formula & space group & system & theory & remark & strain energy [meV atom⁻¹] \\
\hline
CdGeS₂ & I4/mcm & biaxially strained by +1.2% in the (001) plane & revTPSS & doubtful: it includes the strain energy of another functional's geometry & -0.542 \\